Simulation summary

With r2SCAN, we obtain for W4VB6 (Cmmm) a crystal density of 13.25 g cm⁻³, a mean NN distance of 2.024 Å, an a-axis length of 3.063 Å, a cell parameter along the b axis of 22.25 Å, a lattice parameter c of 3.131 Å and a ⟨d_NN⟩ (W site, 7-fold coordination) of 2.343 Å.

Calculations on trigonal N4Sc2Ti3 (P-3m1) (+2% (0001) biaxial strain, out-of-plane dimension fixed) with optPBE-vdW yield a calculated E_g of 0.00 eV.

With HSE06, we obtain for CoNiAgAl3 (I4/mmm) (I4/mmm order with 100% unlike pairs) (remark: doubtful: it includes the strain energy of another functional's geometry) a formation enthalpy of -0.35 eV/atom.

With r2SCAN, we obtain for Ge7Si6C3 (R3m) (at 6 GPa) a density of states N(E) averaged over approximately E_F ± 0.4 eV of 0.113 states/eV per atom.

With HSE06, we obtain for tetragonal O3SZn4 (I-42m) an atomic volume of 13.7 Å³/atom.

With HSE06+D3, we obtain for orthorhombic CuC2N3 (copper(I) dicyanamide) (Cmcm) (uniaxial [001] strain of -1%) a calculated E_g of 3.96 eV.

Calculations on trigonal Mo3S4Se2Te2W (P3m1) (ordering with P3m1 symmetry, 4% of pairs unlike) with r2SCAN+D3(BJ) yield a ΔE relative to the P3m1 ordered structure (0% unlike pairs) of -0.033 meV atom⁻¹.

Calculations on W3Mo2 (Fmmm) (-0.75% uniaxial strain along [001]) with PBEsol yield a density of states N(E) averaged over approximately E_F ± 0.2 eV of 0.526 states/eV per atom and an applied uniaxial stress (σ > 0 for tension) of -2.821 GPa.

Calculations on MgSc2HfO (P4/mmm) with MACE-MPA-0 (machine-learned potential) yield an atomic volume of 18.4 Å³/atom.

Calculations on tetragonal Hf2Sn (I4/mmm) (+1.5% equibiaxial strain in (001)) with PBEsol yield a mean Fermi speed of 3.345 10⁵ m/s, an energy relative to the unstrained structure of 6.327 meV atom⁻¹ and an average of the two in-plane principal stresses (tension taken as positive) of 3.108 GPa.

With PET-OMat-S (machine-learned potential), we obtain for tetragonal AsPt2Sr (I-42d) (remark: without LO-TO splitting) a top zone-centre optical mode of 313 cm⁻¹.

With r2SCAN, we obtain for tetragonal GaMg4Zn (P4/mmm) (uniaxial [100] strain of +3%) a density of states N(E) averaged over approximately E_F ± 0.2 eV of 0.334 states/eV per atom and an applied uniaxial stress (σ > 0 for tension) of 1.353 GPa.